{"formula": "YPb3 on Ge(001)", "xc": "r²SCAN with HSE06 band edges", "remark": "this method failed its lab check", "electron injection barrier [eV]": 0.23, "hole injection barrier [eV]": 0.42}
{"formula": "1L-In2Se3-tet/1L-MoxW1−xTe2 (x = 0.5)", "xc": "r²SCAN+rVV10 with HSE06 band edges", "remark": "this method failed a lab check: barrier for holes", "valence band step from In2Se3-tet to Mo0.5W0.5Te2 [eV]": 0.549}
{"formula": "TaGe2 contact to GaN(10-10)", "xc": "r²SCAN with HSE06 band edges", "remark": "this method failed its lab check", "electron injection barrier [eV]": 0.85, "hole injection barrier [eV]": 2.30}
{"formula": "I4/m Ti5Te4(100) on Cm ScAl3N4(010) [wurtzite (11-20)]", "xc": "r²SCAN+rVV10", "shortest interatomic distance across the interface [angstrom]": 2.01, "interfacial dipole shift [eV]": 0.65}
{"formula": "tetragonal Ba2HfS4(001)/cubic Sc2O3(100) heterojunction", "xc": "r²SCAN+rVV10 with HSE06 band edges", "valence band step from Sc2O3 to Ba2HfS4 [eV]": 1.83, "conduction band step from Sc2O3 to Ba2HfS4 [eV]": -2.23}
{"formula": "junction between In0.8125Ga0.1875As0.375P0.625 and InP, coherently strained to (110)-oriented InP", "xc": "HSE06 + SOC", "conduction band step from In0.8125Ga0.1875As0.375P0.625 to InP [eV]": 0.134, "valence band step from InP to In0.8125Ga0.1875As0.375P0.625 [eV]": 0.203, "calculated band gap of In0.8125Ga0.1875As0.375P0.625 [eV]": 1.047, "calculated band gap of InP [eV]": 1.384}
{"formula": "cubic Mo3Si(110)/cubic Lu2O3(110) contact", "xc": "r²SCAN+rVV10 with HSE06 band edges", "remark": "this method failed a lab check: a barrier's change between two metals on one substrate", "electron injection barrier [eV]": 1.63, "hole injection barrier [eV]": 4.09}
{"formula": "1L-MoxW1−xTe2 (x = 0.75)/1L-MoS2", "xc": "r²SCAN+rVV10 with HSE06 band edges", "conduction band step from MoS2 to Mo0.75W0.25Te2 [eV]": 0.436}
{"formula": "NiAs-type RhTe(10-10)/cubic GeTe(100) contact", "xc": "r²SCAN+rVV10 with HSE06 band edges", "remark": "this method failed a lab check: a barrier's change between two metals on one substrate", "electron injection barrier [eV]": 0.61, "hole injection barrier [eV]": -0.33}
{"formula": "fcc Au(100)/PbFCl-type LaSF(001) stack", "xc": "r²SCAN+rVV10", "remark": "this method failed a lab check: work of separation", "ideal work of separation [J m-2]": 1.02}
{"formula": "Pd/GaAs junction, Pd(001) on GaAs(001), with P_As at the interface", "case": "1.56 x 10^14 cm^-2", "xc": "r2SCAN", "remark": "an idealized interface; this method failed its lab check on Si and Ge", "E_seg (relative to bulk GaAs) [eV]": -0.03, "ΔSBH for electrons (doped − undoped) [eV]": 0.00}
{"formula": "crystalline Mo3YC4 on amorphous ZrO2 with 2 O/nm² between them", "xc": "r²SCAN with HSE06 band edges", "remark": "a learned potential made the glass; doubtful", "hole injection barrier [eV]": 4.064}
{"formula": "tetragonal CuGaTe2(110)/cubic GaSb(110) heterojunction", "xc": "r²SCAN+rVV10", "valence band step from GaSb to CuGaTe2 [eV]": -0.10}
{"formula": "monoclinic As2Te3(100)/cubic KMgF3(100) heterojunction", "xc": "r²SCAN+rVV10 with HSE06 band edges", "valence band step from KMgF3 to As2Te3 [eV]": 4.31, "conduction band step from KMgF3 to As2Te3 [eV]": -4.82}
{"formula": "orthorhombic GeSe(100)/rhombohedral RbYS2(11-20) heterojunction", "xc": "r²SCAN+rVV10 with HSE06 band edges", "valence band step from RbYS2 to GeSe [eV]": 1.43, "conduction band step from RbYS2 to GeSe [eV]": -0.46}
{"formula": "GaAs/Al0.75Ga0.25As0.5P0.5 on GaAs(110)", "xc": "HSE06 + SOC", "conduction band step from GaAs to Al0.75Ga0.25As0.5P0.5 [eV]": 0.085, "valence band step from Al0.75Ga0.25As0.5P0.5 to GaAs [eV]": 0.599, "calculated band gap of GaAs [eV]": 1.304, "calculated band gap of Al0.75Ga0.25As0.5P0.5 [eV]": 1.989}